Calculations on an H on metal at interstitial H (charge -1) in amorphous InGaZnO4 of low density (4.75 g/cm³) with DFT (r2SCAN) (remark: such values missed their lab check, which had only other elements; a learned potential made the glass; some sites aren't minima in HSE06; some sites include a lasting rearrangement of the glass; most sites probably have a lower form) yield an average absolute value of C_Q(²H) across 32 sites of 0.061 MHz, a min abs(C_Q) for ²H over 32 sites of 0.033 MHz, a max. absolute ²H QCC (C_Q, 32 sites) of 0.092 MHz, a 1σ dispersion in the magnitude of C_Q (e²qQ/h) for ²H over 32 sites of 0.014 MHz, a size of the quadrupole coupling C_Q of ²H (mean over the 8 sites where it's bonded to 1 Ga) of 0.076 MHz and a size of the quadrupole coupling C_Q of ²H (mean over the 3 sites where it's bonded to 1 Ga and 1 Zn) of 0.062 MHz.